DFT results

Pt$_{2}$CuIn (P4/mmm), neutral copper vacancy (V$_{\mathrm{Cu}}$); DFT (r2SCAN); change of the net moment by a vacancy 0.00 μB
La3Ir2B2N3 (I4/mmm), neutral N vacancy; DFT (PBEsol); change of the net moment by a vacancy 0.81 μB
GaCrO$_{3}$ (R$\bar{3}$), neutral gallium vacancy (V$_{\mathrm{Ga}}$); DFT (r2SCAN); change of the net moment by a vacancy 1 μB
CdTe, neutral tellurium vacancy (V$_{\mathrm{Te}}$); r2SCAN+rVV10; change of the net moment by a vacancy 0.00 μB